At the DFT (r²SCAN) level, perovskite ScVO3 (start: r²SCAN) shows a band gap of the r2SCAN run from which G0W0 starts of 0.25 eV.